First-principles data

* 4H-SiC in P63mc, V on C's site, 4H polytype, quasi-cubic (k) C site, neutral, 3 unpaired electrons, V relaxed off the site, like an interstitial beside a vacancy, 1e20 defects/cm³, averaged over directions: PBEsol (partly with r2SCAN force constants) + T-matrix and Boltzmann transport (remark: the same calculation in r2SCAN missed its lab check; leaves out scattering by the defect's spin or reorientation; from a small supercell, whose images affect the defect strongly) lattice thermal conductivity (T = 300 K, boundary mean free path Λb = 20 nm) 20.7 W m-1 K-1, lattice thermal conductivity (T = 300 K, boundary mean free path Λb = 100 nm) 38.6 W m-1 K-1, lattice thermal conductivity (T = 300 K, boundary mean free path Λb = 1000 nm) 68.2 W m-1 K-1